Q: What does DFT (r2SCAN) give for Sb$_{4}$Sn$_{3}$Ge$_{5}$ (P2) (remark: doubtful: it includes the strain energy of another functional's geometry)?
A: The E$_{f}$ is 0.27 eV per atom.